{"compound": "Cu3Au-type TiPt3", "method": "EAM (force field)", "lowest zone-centre optic mode frequency (negative when imaginary) [cm^-1]": 92.19}
{"compound": "NbTi5C6", "space_group": "P-3m1, trigonal", "system": "uniaxially strained by -1.5% along [0001]", "method": "GFN1-xTB (tight binding)", "E_strained − E_unstrained [meV/atom]": 2.254, "σ (uniaxial, tension positive) [GPa]": -5.071}
{"compound": "AlN (aluminum nitride)", "method": "PET-OMat-S+D3(BJ) (machine-learned potential)", "isotropic average of the lattice thermal conductivity tensor at 300 K [W/mK]": 322.2, "κL perpendicular to c at 300 K [W/mK]": 329.3, "lattice thermal conductivity parallel to c (300 K) [W/mK]": 308.0, "κl,avg (300 K, no isotope scattering) [W/mK]": 322.6, "experiment": "thermal conductivity = 285 W/(m K) (300 K), thermal conductivity = 180 W/(m K) (substrate ceramic), thermal conductivity = 2.85 W/(cm K), or 285 W/(m K) (wurtzite, 300 K, highest measured value)"}
{"compound": "Ti2V2Ru", "space_group": "R-3m", "method": "DFT-LDA", "remark": "doubtful: it includes the strain energy of another functional's geometry", "ΔEf [eV atom⁻¹]": -0.2}
{"compound": "RuRh3", "space_group": "P-6m2", "method": "HSE06 hybrid DFT", "remark": "doubtful: it includes the strain energy of another functional's geometry", "ΔEf [eV atom⁻¹]": 0.1}
{"compound": "Hf4InGeN2", "space_group": "P-6m2", "system": "on the lattice of Hf4InSnN2", "method": "r2SCAN meta-GGA", "average distance from each atom to its closest neighbor [Å]": 2.458, "⟨dNN⟩ (Ge site, 12-fold coordination) [Å]": 3.060}
{"compound": "In2AlNSb2", "space_group": "I-4m2, tetragonal", "method": "HISS", "average volume per atom [Å³ per atom]": 25}
{"compound": "TiFeIrZn", "space_group": "F-43m, cubic", "method": "r2SCAN meta-GGA", "remark": "doubtful: the result may have an error that comes from the set-up or the analysis", "lowest zone-centre optic mode frequency (negative when imaginary) [cm^-1]": -267.0}